{"compound": "cubic MgScCu4", "space_group": "No. 216", "system": "+1% uniaxial deformation along [111]", "method": "PBEsol", "volume [Å³ per atom]": 14.2}
{"compound": "trigonal Pt9CdIn2", "space_group": "No. 164", "method": "r2SCAN", "volume [Å³ per atom]": 16.1}